dissociative (e,2e) ionization of gas-phase Sn(SH)₄ to SH⁺ and neutral Sn(SH)₃
functional: r2SCAN-D4//ωB97X-D3(BJ)
remark: not checked against measurements
E_th (thermochemical, 0 K): 13.09 eV

the gas-phase dissociative electron attachment e⁻ + GeO(OH)2 → GeO(OH) + OH⁻
functional: B2GP-PLYP-D3(BJ)//ωB97X-D3(BJ)
remark: not checked against measurements
E_th (thermochemical, 0 K): 2.37 eV

Sb–I bond cleavage on electron attachment to gas-phase SbI giving I⁻ and neutral Sb
functional: ωB97M-V//ωB97X-D3(BJ)
remark: not checked against measurements
E_th (thermochemical, 0 K): -0.92 eV

dissociative ionization of gaseous RuH₄ by electron impact to give rearranged RuH₃⁺, neutral H and 2 outgoing electrons
functional: PBE0-D3(BJ)//ωB97X-D3(BJ)
remark: not checked against measurements
E_th (thermochemical, 0 K): 10.52 eV

gas-phase dissociative electron attachment e⁻ + GaMe2(OiPr) → GaMe(OiPr) + CH3⁻
functional: ωB97M-V//ωB97X-D3(BJ)
remark: not checked against measurements
E_th (thermochemical, 0 K): 3.16 eV

gas-phase dissociative ionization e⁻ + AlMe2Et → AlMeEt + CH3⁺ + 2 e⁻
functional: CCSD(T)//ωB97X-D3(BJ)
remark: not checked against measurements
E_th (thermochemical, 0 K): 13.33 eV

dissociative electron attachment to gas-phase Si(SH)₂ forming SH⁻ and Si(SH)
functional: ωB97M-V//ωB97X-D3(BJ)
remark: not checked against measurements
E_th (thermochemical, 0 K): 1.34 eV

formation of the AlCl(OSiH₃)⁺/Cl⁻ ion pair in electron collisions with free AlCl₂(OSiH₃) molecules
functional: CCSD(T)//ωB97X-D3(BJ)
remark: not checked against measurements
E_th (thermochemical, 0 K): 8.94 eV

the gas-phase dissociative electron attachment e⁻ + AlH2(NiPr2) → AlH2⁻ + NiPr2
functional: r2SCAN-D4//ωB97X-D3(BJ)
remark: not checked against measurements
E_th (thermochemical, 0 K): 2.74 eV

the gas-phase dissociative electron attachment e⁻ + WCl5(NHMe2) → WCl5⁻ + HNMe2
functional: PBE0-D3(BJ)//ωB97X-D3(BJ)
remark: not checked against measurements
E_th (thermochemical, 0 K): -1.98 eV

gas-phase dissociative electron attachment e⁻ + CoCp(CO)(N2) → CoCp(CO)⁻ + N2
functional: ωB97M-V//ωB97X-D3(BJ)
remark: not checked against measurements; the double hybrid and the other functionals disagree; a ground state's spin is unsure; spin-contaminated
E_th (thermochemical, 0 K): -0.76 eV

dissociative electron attachment to gas-phase Cd(OH)₂ forming OH⁻ and Cd(OH)
functional: PBE0-D3(BJ)//ωB97X-D3(BJ)
remark: not checked against measurements
E_th (thermochemical, 0 K): 1.77 eV

the gas-phase dissociative electron attachment e⁻ + SnH2(vinyl) → SnH2 + C2H3⁻
functional: PBE0-D3(BJ)//ωB97X-D3(BJ)
remark: not checked against measurements
E_th (thermochemical, 0 K): 1.57 eV

the gas-phase dissociative electron attachment e⁻ + GeMe3Cl → GeMe3⁻ + Cl
functional: PBE0-D3(BJ)//ωB97X-D3(BJ)
remark: not checked against measurements
E_th (thermochemical, 0 K): 3.35 eV

gas-phase dissociative ionization e⁻ + GaH3(NMe3) → GaH3 + NMe3⁺ + 2 e⁻
functional: ωB97M-V//ωB97X-D3(BJ)
remark: not checked against measurements
E_th (thermochemical, 0 K): 8.78 eV

the gas-phase dissociative electron attachment e⁻ + AlF3(NHMe2) → AlF3⁻ + HNMe2
functional: ωB97M-V//ωB97X-D3(BJ)
remark: not checked against measurements
E_th (thermochemical, 0 K): 1.08 eV